DFT results

Crystal	Case	Theory	Remark	out-of-plane potential difference (top minus bottom, in vacuum) [mV]
bilayer of GaSe-type Ga2SSe (Se-Ga-Ga-S from the bottom) on HfS2 in AbC CbbC stacking	stacking listed bottom to top, anions in uppercase, layers strained to a common in-plane lattice constant	HSE06-D3(BJ) on r²SCAN+rVV10 geometries	not checked against measurements	-145.2